Computed values

We ran r2SCAN on InAs (F-43m) with Hg on 6.25% of the In sites (1.1×10²¹ cm⁻³) (periodic array of neutral dopants, at the undoped r2SCAN+rVV10 lattice, no spin-orbit coupling) (remark: the same calculation in HSE06 missed its lab check) and found that its rise of the absorption edge is 0.423 eV, its optical effective mass of the holes is 0.491 m_e and its unscreened plasma energy is 1.77 eV.
We ran LAK on r2SCAN geometries on InGaZnO4 (space group R3m) doped with 1.4×10²¹ cm⁻³ Br on 2.78% of the O sites (Ga and Zn on distinct layers, neutral supercell dopants, site coordinated by 1 Ga + 3 Zn, host r2SCAN lattice constants, m site symmetry, SOC neglected) (remark: the same calculation in HSE06 missed its lab check) and found that its rise of the absorption edge (undoped host with as many electrons in rigid bands) is 1.323 eV, its optical effective mass (undoped host with as many electrons in rigid bands) is 0.466 m_e and its unscreened plasma energy (undoped host with as many electrons in rigid bands) is 2.01 eV.
When heavily doped InSb (F-43m) with 1.56% substitution of Sb by Si ([Si] = 2.3×10²⁰ cm⁻³) (neutral dopants in a periodic supercell, lattice constants fixed at the undoped r2SCAN+rVV10 values, without SOC) is calculated with TASK on r2SCAN geometries (remark: the same calculation in HSE06 missed its lab check), the rise of the absorption edge is 0.271 eV, the optical effective mass of the holes is 0.355 m_e and the unscreened plasma energy is 0.936 eV.
When InN (P63mc) with O on 6.25% of the N sites (2.0×10²¹ cm⁻³) (periodic array of neutral dopants, at the undoped r2SCAN lattice, no spin-orbit coupling) is calculated with LAK on r2SCAN geometries (remark: the same calculation in HSE06 missed its lab check), the rise of the absorption edge (undoped host with as many electrons in rigid bands) is 2.276 eV, the optical effective mass (undoped host with as many electrons in rigid bands) is 0.556 m_e and the unscreened plasma energy (undoped host with as many electrons in rigid bands) is 2.23 eV.